Computed values

H3Sn2PCO3Cl2 (P-1), As_{C} defect, 1 in 4 by SCAN+rVV10 -> total spin magnetic moment of the cell 1.002 Bohr magnetons, maximum local spin moment 0.147 Bohr magnetons
Sr2CuSi (R3m) by PET-OMAD-S (machine-learned potential) -> compression modulus 35 GPa